Computed values

HISS gives the (110) facet of VNi2Zn intermetallic (space group P4/mmm) (3.6 Å thick film) an electronic density of states near the Fermi level (within about 0.2 eV) of 0.478 states/eV per atom.
DFT-PBEsol gives V4Cr3 (space group Cm) an electronic density of states near the Fermi level (within about 0.2 eV) of 0.989 states/eV per atom, a Voigt–Reuss–Hill shear modulus of 57.15 GPa, an E_VRH of 158.4 GPa, a Voigt-Reuss-Hill Poisson ratio ν_VRH of 0.386, a speed of sound (longitudinal, polycrystalline) of 6.588 km/s and an aggregate shear-wave velocity VS of 2.843 km/s.